Calculations on the boron-arsenic pair (B_Ga–As_Ga) in zinc-blende GaAs [F-43m] (charge +1, spin 1/2, about Cs symmetry, nucleus: As with 1 B at 2.13 Å, 2 Ga at 2.51 Å and 1 As at 2.65 Å, with the most spin) with DD-PBE0 on HSE06 geometries yield a C_Q(⁷⁵As) of 96.7 MHz and a Voronoi spin population of the atom of 0.240 electrons.

With PBEsol on HSE06 geometries, we obtain for the chlorine-arsenic pair (Cl_C–As_Si) in 4H-SiC (4H polytype, charge -1, spin 1/2, on the hexagonal site of C and the hexagonal site of Si, about C1 symmetry, nucleus: As with 3 C at 1.91 Å and 3 Si at 2.52 to 2.53 Å, part of the defect, 4.18 Å from the atom with the most spin) a C_Q(⁷⁵As) of -177 MHz and a Voronoi spin population of the atom of 0.000 electrons.